Formula & Symmetry & Method & Remark & Result \\
\hline
Ba2UNiO6 & Fm-3m & DFT-PBEsol & - & theoretical largest energy gap near the Fermi level 0.882 eV; theoretical electronic gap between occupied and empty levels 0.882 eV \\
CaMg2LaAg4 & R-3m, rhombohedral & r2SCAN+D4 & - & DOS near EF (about ±0.4 eV) 0.538 states/eV per atom \\
YSc2Hf3CN5 & Cm, monoclinic & TM & doubtful: it includes the strain energy of another functional's geometry & mixing energy relative to YSc2Hf3N6 and YSc2Hf3C6 in the C2/m structure -61.79 meV per atom \\
Y4Hf2ZrO12 & P1, triclinic & DFT-PBEsol & doubtful & harmonic mean of the directional hole effective masses 1.915 m_0 \\